r2SCAN on HSE06 geometries gives an Y substitutional on Zr complexed with an Y substitutional on Zr in zircon (O4SiZr) (charge -1, spin 1/2, about Cs symmetry) a spin population summed over all O atoms of 1.04 electrons, a spin population summed over all Si atoms of -0.02 electrons, a spin population summed over all Y atoms of -0.01 electrons and a spin population summed over all Zr atoms of -0.01 electrons.
rev-vdW-DF2 gives I_ad on the Si-terminated TaSi2(10-12) slab already bearing 3.9 N(CH3)2 adsorbates per nm² (1.53 nm² cell) (remark: this method missed its lab check on clean surfaces; the surface itself rearranges) a ΔΔE_ads vs. clean surface (positive = weaker binding) of 0.34 eV.
r2SCAN+rVV10 predicts that polar orthorhombic (Pca21) HfO2 with Sc on 12.5% of the cation sites and compensating vacancies on 3.12% of the O sites ((111) film at -2% biaxial strain, one quasi-random Hf28Sc4O62 cell, uniform polarization reversal with the polar and spacer layers swapping roles) has a mean anion shift relative to the cation sublattice of 0.545 angstrom and an anion effective charge Z_eff averaged over its displacement of -1.95 e.
r2SCAN+rVV10 predicts that the band of the bend of SiH bonded to two C and Si (the higher in wavenumber of 2 such; one mode per cell) at the reacting site after the step CH3(g) + H* → CH4(g) (at a surface Si atom) on H-covered 3C-SiC(001)-2×1 (1.5 nm² cell) (remark: not checked against measurements; the product may have lower forms; less sure, as it couples to atoms that were held) has an infrared intensity I⊥ (per cell, field perpendicular to the surface plane) of 0.0 km/mol.
PBEsol on HSE06 geometries predicts that a Ti substitutional on Hf complexed with a Zr substitutional on Hf in baddeleyite-type HfO2 (charge +1, spin 1/2, about C1 symmetry, nucleus: Zr with 7 O at 2.03 to 2.24 Å, part of the defect, 2.24 Å from the atom with the most spin) (remark: hardly checked against measurements for such a metal; the isotropic part is numerically unsure by about 3 MHz; the isotropic part lacks core polarization) has a ⁹¹Zr isotropic hyperfine coupling constant of 5.33 MHz.
r2SCAN on r2SCAN+rVV10 geometries predicts that the reaction Si-O + H2S → Si-SH + H-O of one molecule with one Si-O bond in organosilicate glass (SiCOH) with CH3/Si = 1/3 (Si30C10O55H30 model) (at one 1.63 Å bond picked for a low product, with the attacked Si bonded to 3 O and 1 C, and the leaving O to 2 Si at an angle of 151° to the bond) (remark: the same calculation in r2SCAN+rVV10 missed its lab check on reaction energies; the glass is a bond-switching model) has an overall reaction energy from the free gas molecule and guest-free glass to the product (negative if downhill) of 0.19 eV.
rev-vdW-DF2 gives interstitial N in the subsurface of Al-terminated NiAl(100) (1.5 N atoms/nm², most stable site up to 2.15 Å deep) (remark: this method missed its lab check on pure metals; the clean slab may be magnetic) a formation energy of absorbed N from gas-phase NH3 with 3/2 H2(g) as by-product (negative means exothermic) of 1.38 eV.
r2SCAN ΔSCF on r2SCAN+rVV10 geometries predicts that an N atom (bonded to C and N, and to 2 W of the surface) of intact adsorbed benzotriazole on pristine W(110) (coverage 0.88 per nm²) (remark: its lab check passed, but had no case like this) has an EB(N 1s) (EF = 0, calibrated to one experimental line) of 399.58 eV.